HSE06 run on TaCu [P2₁/m] finished: bulk modulus = 171 GPa
MACE-MPA-0 (machine-learned potential) run on In₂PbMgCl₆ [R3̄] finished: bulk modulus = 22 GPa